DFT results

formula; system; method; remark; result
reaction Rh(EtCp)(chd)* + O* → Rh(cyclo[CH2CHCHCHCHCH])(EtCp)* + OH* on Rh(111); chd: 1,3-cyclohexadiene; optB88-vdW//rev-vdW-DF2; the same calculation in rev-vdW-DF2 missed its lab check; energy barrier measured from the isolated adsorbed reactants 1.20 eV
one tungsten atom incorporated on the ruthenium sublattice of RuAl at 1.3 Å below the aluminum-terminated (100) face; -; rev-vdW-DF2; this method missed its lab check on pure metals; "formation energy of substitutional W on the Ru site (referenced to the elemental solids) 2.17 eV; energy of the impurity at this site relative to the same kind of site 4.3 Å deep (negative means more stable here) 0.89 eV"